Task: estimate the r2SCAN meta-GGA result for ordered Cu2ZnSiTe0.5Se3.5 (P1).
Answer: formation energy from the elements -0.44 eV atom⁻¹

Task: estimate the HSE06 hybrid DFT result for SnZn2Au3Sc3 (Amm2).
Answer: formation energy from the elements -0.71 eV atom⁻¹

Task: estimate the r2SCAN meta-GGA result for a sheet of CoI3 (R-3) (1-layer) (remark: doubtful: it includes the strain energy of another functional's geometry).
Answer: formation energy from the elements -0.35 eV atom⁻¹

Q: What does DFT-LDA give for Sn2CdS3 (Imm2) (remark: doubtful)?
A: The formation energy from the elements is -0.62 eV atom⁻¹.

Q: What does PET-OMat-S (machine-learned potential) give for ordered Sn0.2Ge0.8Te (Cm)?
A: The formation energy from the elements is -0.14 eV atom⁻¹.

Task: estimate the r2SCAN+D3(BJ)-ATM result for Rh6Al6Si2Ge (R-3) (remark: doubtful: it includes the strain energy of another functional's geometry).
Answer: formation energy from the elements -0.81 eV atom⁻¹

Task: estimate the N12 result for Hf3Ca2O8 (C2/m) (remark: doubtful: it includes the strain energy of another functional's geometry).
Answer: formation energy from the elements -3.36 eV atom⁻¹

Task: estimate the SevenNet-0 (machine-learned potential) result for CrW (P4/nmm).
Answer: formation energy from the elements -0.12 eV atom⁻¹

Task: estimate the r2SCAN+SOC result for GaCuY2 (Fm-3m).
Answer: formation energy from the elements -0.48 eV atom⁻¹

Q: What does DFT (PBEsol) give for ZnCo6Ti5 (Immm)?
A: The formation energy from the elements is -0.41 eV atom⁻¹.

Q: What does r2SCAN meta-GGA give for Mo2Ta2CN (P-3m1)?
A: The formation energy from the elements is -0.43 eV atom⁻¹.

Task: estimate the HSE06+D3(BJ) result for ordered Zr0.5Ti0.5SeTe (Pm) (remark: doubtful: it includes the strain energy of another functional's geometry).
Answer: formation energy from the elements -1.12 eV atom⁻¹

Q: What does r2SCAN meta-GGA give for Sn2CaRb2Se4 (C2/m)?
A: The formation energy from the elements is -1.22 eV atom⁻¹.

Task: estimate the HSE06 hybrid DFT result for Ni2HfSi2 (P4/nmm) (remark: doubtful: it includes the strain energy of another functional's geometry).
Answer: formation energy from the elements -0.79 eV atom⁻¹

Task: estimate the r2SCAN meta-GGA result for Cu4Pt2Co (P1) (remark: doubtful: it includes the strain energy of another functional's geometry).
Answer: formation energy from the elements -0.06 eV atom⁻¹

Task: estimate the r2SCAN meta-GGA result for Ni2Zr5 (C2/c).
Answer: formation energy from the elements -0.21 eV atom⁻¹